{"compound": "the reaction Al(N(CH3)2)2(dmap)* → Al(N(CH3)2)2* + dmap* on Al-terminated Ni2Al3(10-11)", "system": "dmap: 1-dimethylamino-2-propoxide", "method": "harmonic transition-state theory on RPBE//rev-vdW-DF2", "remark": "the barrier may be too low, as DFT didn't follow the whole path", "log10 of the forward rate coefficient in s⁻¹ at 200 °C": 8.7, "log10 of the forward rate coefficient in s⁻¹ at 300 °C": 9.5, "log10 of the forward rate coefficient in s⁻¹ at 400 °C": 10.1, "log10 of the backward rate constant in site⁻¹ s⁻¹ at 300 °C and unit coverages": 8.0, "log10 of the reactive uptake coefficient per gas-surface collision at T = 300 °C": -2.2}
{"compound": "monoclinic ZrO2", "system": "nitrogen substitutional on oxygen, on the O site with 3 Zr neighbours at a mean 2.09 Å, net spin 1 μB at charge +4 and 0 μB at charge +3, in a metastable form at charge +4", "method": "DFT (r2SCAN)", "remark": "it has rearranged away from the named sites; one charge is never the lowest (negative U); the spin is unsure; from an extrapolated curve; such barriers missed their lab check, and real ones can be far lower", "Marcus barrier for conduction-band electron capture by the +4 charge state [eV]": 1.07}
{"compound": "clean Rh(111) surface", "system": "etch step CF4(g) → CF3 (on 1 Rh) + F (on 3 Rh) (CF4 breaking its C-F bond), 0.99 nm² cell", "method": "r2SCAN+rVV10", "remark": "r2SCAN+rVV10's magnetism here may be an artefact", "F-C separation at the saddle point (bond broken in the reaction) [Å]": 2.08, "minimum possible magnitude of the TS imaginary frequency [cm^-1]": 296}
{"compound": "transition state of the gas-phase protolysis Ru(C2H5)Cp(CO)2 + HBr → Ru(C2H5)Br(CO)2 + CpH", "system": "singlet path", "method": "ωB97X-D3(BJ)", "imaginary-mode wavenumber (magnitude) [cm^-1]": 264, "Hirshfeld partial charge summed over the first reactant's atoms [e]": 0.46}
{"compound": "amorphous oxide of Ga and Zn in the atomic ratio 2:1", "system": "O atom (bonded to 1 Ga and 2 Zn; to 2 Ga and 1 Zn without the defect; 3.95 Å from the defect) at an O vacancy (charge +2; the missing O was bonded to 3 Ga; nearest metals Ga at 1.7 Å, Ga at 1.9 Å, Ga at 2.5 Å, Ga at 3.3 Å and Zn at 3.3 Å)", "method": "DFT (r2SCAN)", "remark": "not checked against measurements; a learned potential made the glass; includes a lasting rearrangement of the glass; without the cell's charged background, about 0.2 eV higher per unit of positive charge; with the core hole its sign may differ", "initial-state contribution to the O 1s binding energy shift from the average over O atoms in the defect-free film [eV]": -0.43, "change in the atom's initial-state O 1s binding energy on introducing the defect [eV]": 0.14}
{"compound": "O interstitial in amorphous In-Ga-Zn-O (In:Ga:Zn = 4:2:3)", "system": "at a site where it rests at charge 0 as a peroxide ion, with O bonded to Ga at 1.96 Å, Zn at 2.07 Å, and O bonded to Zn at 2.19 Å, In at 2.29 Å, In at 2.37 Å", "method": "DFT (r2SCAN)", "remark": "a learned potential made the glass; not checked against measurements, and a related check on crystals missed; a single hole may be bound too weakly; one site in one model", "effective correlation energy U [eV]": -0.40}
{"compound": "monoclinic HfO2", "space_group": "P21/c", "system": "titanium–calcium complex (Ti_Hf–Ca_Hf), charge -1, spin 1/2, about C1 symmetry, nucleus: Hf with 7 O at 2.04 to 2.21 Å, 2.17 Å from the atom with the most spin", "method": "PBEsol on HSE06 geometries", "remark": "this charge is never the stable one; the isotropic part lacks core polarization", "isotropic hyperfine coupling constant of ¹⁷⁷Hf [MHz]": -9.25, "¹⁷⁷Hf dipolar HFC A_dip (A∥ = A_iso + 2A_dip) [MHz]": -0.39}
{"compound": "amorphous InGaZnO4 (cooled at 3 K/ps)", "system": "In atom (neighbours O at 2.04, 2.05, 2.09, 2.17 and 2.24 Å; nearest metal Ga at 3.06 Å; 2.64 Å from the defect) at interstitial H (charge +1; as a hydroxyl; nearest metals Ga at 2.4 Å, Zn at 2.5 Å, In at 2.6 Å, In at 3.1 Å and Zn at 3.1 Å)", "method": "HSE06 ΔSCF on r2SCAN geometries", "remark": "not checked against measurements; a learned potential made the glass; without the cell's charged background, about 0.2 eV higher per unit of positive charge", "In 3d XPS binding energy shift vs. the mean over In atoms in the defect-free film [eV]": 0.00}
{"compound": "(Mg, W) co-doped rutile TiO2 with 1 Mg and 1 W on Ti sites in 16 formula units", "system": "lowest arrangement found, stress-free, space group Fmm2, the ideal rutile cell's axes a ≤ b", "method": "PBEsol on r2SCAN+rVV10 geometries", "remark": "not checked against measurements", "mean Z*_aa(Ti) [e]": 6.15, "mean Born effective charge Z*_bb of Ti [e]": 6.15, "site-averaged BEC of Ti along c [e]": 7.46, "mean Z*_aa(W) [e]": 8.67, "mean Born effective charge Z*_bb of W [e]": 8.67, "site-averaged BEC of W along c [e]": 8.25}
{"compound": "TiN(111), with a full layer of O in the places of the next N, and H on one O in three", "system": "reaction O-H* + ZnEt2 → O-ZnEt* + C2H6 (first ligand exchange), 0.93 nm² cell", "method": "RPBE//r2SCAN+rVV10", "remark": "r2SCAN+rVV10 missed its lab check on barriers", "barrier height referenced to the adsorbed state [eV]": 0.32, "TS energy vs. separated reactants [eV]": 0.67, "reverse activation barrier measured from the adsorbed final state [eV]": 1.61, "overall energy barrier including desorption (largest rise from any state to a later one) [eV]": 0.67}
{"compound": "GaF3 (01-12) facet at its site of sixfold coordination", "system": "top Ga atom (originally bonded to 6 F) carrying 2 NMe2 (the surface has 2 F fewer), 2.01 nm² cell", "method": "r2SCAN+rVV10", "remark": "a state may be metastable", "q_Bader(Ga) [e]": 1.98, "Q_Bader(ligands, total) [e]": -0.75, "outward movement of the Ga atom [Å]": 0.13, "minimum Ga-surface bond length [Å]": 1.92, "number of surface bonds retained by the Ga atom": 4}
{"compound": "zinc-blende GaP", "space_group": "F-43m", "system": "Sn on P's site, charge 0, spin 1/2, about C1 symmetry, nucleus: P with 4 Ga at 2.33 to 2.37 Å, 3.97 Å from the atom with the most spin", "method": "hybrid DFT (HSE06)", "remark": "the isotropic part lacks core polarization", "A_iso(³¹P) [MHz]": 22.5, "b(³¹P) (A∥ = a + 2b) [MHz]": 13.6}
{"compound": "rock salt Zn0.67Mg0.33O with Se on 4.17% of the anion sites", "system": "stress-free, one quasi-random Zn32Mg16O46Se2 cell", "method": "HSE06 on r2SCAN+rVV10 geometries", "remark": "the same calculation in r2SCAN+rVV10 missed its lab check", "total energy difference with respect to the wurtzite phase [meV per formula unit]": 179.5}
{"compound": "tetragonal SrTiO3", "system": "manganese substitutional on titanium, net spin 4 μB at charge -1 and 5 μB at charge -2", "method": "DFT (r2SCAN)", "remark": "the carrier changes its orbital on the way; one charge would lose its carrier to a band; depends on the cell's size; may include a distortion of the host itself; from an extrapolated curve; such barriers missed their lab check, and real ones can be far lower", "classical thermal barrier for electron capture from the 1D configuration-coordinate model, starting charge state -1 [eV]": 0.30, "Marcus barrier for conduction-band electron capture by the -1 charge state [eV]": 0.29, "classical barrier for hole capture at charge state -2 (configuration-coordinate diagram) [eV]": 0.57, "Marcus barrier for hole capture in charge state -2 [eV]": 0.44}
{"compound": "bixbyite In2O3", "space_group": "Ia-3", "system": "Zr on In's site next to interstitial F, charge +1, spin 1/2, on the In site with 6 O at a mean 2.19 Å, about C1 symmetry, nucleus: O with 2 In at 2.13 to 2.33 Å, 1 Zr at 2.14 Å and 1 F at 2.23 Å, with the most spin", "method": "hybrid DFT (HSE06)", "remark": "a lower, rearranged state exists", "principal component of A(¹⁷O) with the smallest absolute value [MHz]": 74.0, "¹⁷O HFC principal value A_ii (second largest in magnitude) [MHz]": 74.8, "oxygen-17 hyperfine interaction tensor eigenvalue farthest from zero [MHz]": -307, "core spin-polarisation contribution to A_iso(¹⁷O) [MHz]": 110}
{"compound": "amorphous oxide of In and Ga in the atomic ratio 2:1", "system": "O atom (bonded to 3 In at 2.06 to 2.11 Å), defect-free, quenched sample 4", "method": "LAK on r2SCAN geometries", "remark": "such values missed their lab check; a learned potential made the glass", "¹⁷O quadrupole coupling constant (C_Q) [MHz]": 1.86}
{"compound": "interstitially incorporated Hf in amorphous Ni50Ta50", "system": "relaxed from the largest voids, mean over sites", "method": "PBEsol on r2SCAN geometries", "remark": "not checked against measurements; a learned potential made the glass", "solution energy relative to bulk Hf [eV]": 0.32}
{"compound": "amorphous oxide of In and Zn in the atomic ratio 1:2", "system": "O atom (bonded to 1 In and 3 Zn at 1.97 to 2.19 Å), defect-free, quenched sample 3", "method": "r2SCAN with semicore states", "remark": "such values missed their lab check; a learned potential made the glass", "¹⁷O quadrupole coupling constant (C_Q) [MHz]": -2.19}
{"compound": "initially bare 4H-SiC(11-20), after adsorbing 14.9 F per nm²", "system": "reaction 1/2 F2(g) → F(surface), 1.07 nm² cell", "method": "rev-vdW-DF2//r2SCAN+rVV10", "remark": "r2SCAN+rVV10 missed its lab check on metals; a rebuilt layer, which a real surface needn't reach", "mean differential reaction energy over the range from zero to this coverage [eV]": -4.21, "mean energy of reaction for raising the coverage from 11.2 per nm² to this value [eV]": -3.71}
{"compound": "the aqueous equilibrium [CrO2(OH)2] + C2H2O4 ⇌ [CrO2(C2O4)(H2O)] + H2O", "system": "ligand, in any protonation state: oxalate", "method": "DLPNO-CCSD(T)/CBS//B3LYP-D4 plus ωB97M-V/SMD solvation with no outer waters", "remark": "not checked against measurements, and ωB97M-V/SMD's mean absolute error on binding constants is 9.3 log units; a large T1 diagnostic", "decadic logarithm of K_eq at 25 °C": 0.1}
{"compound": "zinc blende BN", "system": "manganese substitutional on boron", "method": "r2SCAN with HSE06 band edges", "remark": "less sure for a partly filled d or f shell; the host's gap may be too narrow; this method missed its lab check", "E(+2/+1) - E_VBM [eV]": 0.88, "E_CBM - E(+2/+1) [eV]": 4.91, "E(+1/0) - E_VBM [eV]": 2.29, "E_CBM - E(+1/0) [eV]": 3.50, "E(0/−1) - E_VBM [eV]": 3.30, "E_CBM - E(0/−1) [eV]": 2.49}
{"compound": "aqueous reaction of the HF2⁻ ion with SnF3-NHSn(OH)3 (a model cluster for the oxidised surface of tin nitride) that breaks the Sn–N bond", "system": "3 further explicit waters, etchant at 1 mol/L, a path on which the metal first binds the new group", "method": "PBE0-D3(BJ)/SMD//B3LYP-D4", "remark": "this method missed its lab check; the change with temperature is unreliable; the metal has fewer neighbors than in many solids, so may react far more easily than its film; the metal may hold too few waters; ωB97M-V's barriers on metals are below measured ones; forms with a further bridge, which can be much lower, were left out", "base-10 logarithm of the per-bond Eyring rate in s⁻¹ at 80 °C and an etchant concentration of 1 mol L⁻¹": -4.6}
{"compound": "C-type La2O3", "system": "lead substitutional on lanthanum, on the 8a site with 6 O neighbours at a mean 2.45 Å", "method": "r2SCAN with HSE06 band edges", "remark": "spin-orbit coupling matters here, and is left out; r2SCAN misplaces the host's 4f levels; a charge may not be stable; the host's gap may be too narrow; this method missed its lab check", "E(−1/−2) - E_VBM [eV]": 4.49, "E_CBM - E(−1/−2) [eV]": 0.43, "E(−2/−3) - E_VBM [eV]": 4.60, "E_CBM - E(−2/−3) [eV]": 0.33}
{"compound": "Si–Si bond oxidation by ClO⁻ in water at a Si(OH)2-Si edge site of the H-capped Si10 cage cluster modeling Si(100)", "system": "3 further explicit waters, etchant at 1 mol/L, one-step oxidation", "method": "ωB97M-V/SMD//B3LYP-D4", "remark": "this method missed its lab check; only the oxidant's O transfer was searched, and its Cl transfer may be much faster", "gas-phase electronic component of the free-energy barrier at 25 °C [kJ/mol]": -133.4, "continuum solvation contribution to ΔG‡ at 25 °C [kJ/mol]": 88.7, "zero-point energy contribution to the Gibbs free energy of activation at 25 °C [kJ/mol]": 13.3, "thermal correction to ΔH‡ at 25 °C (ZPE not included) [kJ/mol]": -3.4, "entropy term (-TΔS) of the free energy barrier at 25 °C [kJ/mol]": 66.8}